Compound; Case; Functional; Remark; Result
freestanding (010)-oriented HfO₂ thin film 6 cation layers thick, cut from the ferroelectric orthorhombic Pca2_1 phase; polar c axis, 1 O replaced with F (2 F per O) on each face of a 26 Å² surface cell; r²SCAN+rVV10; not checked against measurements; "(d_1,2 − d_bulk)/d_bulk for cation planes numbered from the surface (mean over both sides of the slab) -0.6 %; (d_2,3 − d_bulk)/d_bulk for cation planes numbered from the surface (mean over both sides of the slab) 0.1 %; (d_3,4 − d_bulk)/d_bulk for cation planes numbered from the surface (mean over both sides of the slab) -0.5 %"
unsupported 8-cation-layer Hf₀.₅Zr₀.₅O₂ (112) slab cleaved from the tetragonal P42/nmc phase; top and bottom each with 2 replacement(s) of one O by 2 F per 37 Å² cell, alternating atomic layers of Hf and Zr, (hkl) in the 3.6 × 3.6 × 5.2 Å setting; r²SCAN+rVV10; not checked against measurements; "(d_1,2 − d_bulk)/d_bulk for cation planes numbered from the surface (mean over both sides of the slab) -5.2 %; (d_2,3 − d_bulk)/d_bulk for cation planes numbered from the surface (mean over both sides of the slab) 5.9 %; (d_3,4 − d_bulk)/d_bulk for cation planes numbered from the surface (mean over both sides of the slab) -0.9 %; (d_4,5 − d_bulk)/d_bulk for cation planes numbered from the surface (mean over both sides of the slab) 2.8 %"